DFT results

Compound	Space group	System	Theory	Remark	Result
HfZrO4	Pc	Ga on Hf's site next to a vacancy of O, on the O site with 2 Hf + 1 Zr neighbours at a mean 2.11 Å, net spin 0 μB at charge -1 and 1 μB at charge -2	r²SCAN	this method missed its lab check	(-/2-) CTL above the VBM 4.27 eV; (-/2-) CTL below the CBM 0.20 eV
wurtzite ZnO	P6_3mc	(Ag_Zn + V_O) complex, charge 0, spin 1/2, about Cs symmetry, nucleus: Zn with 3 O at 1.93 to 1.94 Å, 2.79 Å from the atom with the most spin	PBEsol on HSE06 geometries	this charge is never the stable one; the isotropic part lacks core polarization	isotropic hyperfine coupling constant of ⁶⁷Zn 38.9 MHz; b(⁶⁷Zn) (hyperfine convention A∥ = a + 2b) 4.97 MHz
the gas-phase abstraction Ru(CH2CHCHCH2)(PhEt) + O → Ru(cyclo[C(CH2CH2)CHCHCHCHCH])(CH2CHCHCH2) + OH	-	PhEt: ethylbenzene	ωB97M-V//ωB97X-D3(BJ)	this method missed its lab check on transition metals' reaction enthalpies	H(products) − H(reactants) at 298 K -7.7 kJ mol⁻¹; Gibbs free energy of reaction at 100 °C and 1 bar -18.2 kJ mol⁻¹; Gibbs free energy of reaction at 200 °C and 1 bar -21.6 kJ mol⁻¹; Gibbs free energy of reaction at 300 °C and 1 bar -25.2 kJ mol⁻¹; Gibbs free energy of reaction at 400 °C and 1 bar -29.0 kJ mol⁻¹
OH-terminated α-cristobalite SiO2(101) bearing 4.9 single Si–OH groups per square nanometer	-	C atom (in C8H21N2Sn; bonded to 3 H and N; one of 4 alike) of the adsorbed product of the step O-H* + Sn(tBu)(NMe2)3 → O-Sn(tBu)(NMe2)2* + HNMe2, coverage 0.61 × 10¹⁴ cm⁻²	r2SCAN+rVV10	the product may have lower forms	shortest C–H bond length 1.09 Å; max. C-H bond distance 1.10 Å; C–N bond length 1.46 Å; height h above the top non-H atom of the adsorbate-free slab 1.9 Å
Si	Fd-3m	Ga_i at the core of the undissociated screw dislocation, Burgers vector 1/2⟨110⟩, line along ⟨110⟩, core structure: glide set, reconstructed with a double period, one defect per 15.4 Å of line	r²SCAN	this method missed its lab check	E_b to the dislocation (E_b > 0 attractive), E_F − E_VBM = 0.21 eV 1.30 eV; E_b to the dislocation (E_b > 0 attractive), E_F − E_VBM = 0.57 eV 1.86 eV
zinc cluster of 6 atoms on Ru(0001) precovered with a complete H layer in fcc threefold hollows	-	unreacted adsorbed state	PBEsol	the same calculation in r2SCAN+rVV10 missed its lab check; a larger cell may hold a lower, longer shape; rests on an intact structure that is metastable against reacting with the surface	energy of the non-flat (heaped or upright) geometry referenced to the flat-lying geometry 0.43 eV
F/Ir(100) with 6.8 F atoms nm⁻² adsorbed on the originally clean surface	-	A = 1.18 nm² per surface cell	r2SCAN+rVV10	from a provisional projection	mean ICOHP per F-Ir bond, added F with 2 Ir neighbors -2.36 eV; ⟨ICOBI⟩(F–Ir), added F, CN_Ir = 2 0.26
cubic diamond (C)	-	(Ge_C + O_C) complex, Cs-symmetric defect, net charge -2	RPBE at r2SCAN's lattice	-	oxygen–carbon bond distance in the defect center 1.268 Å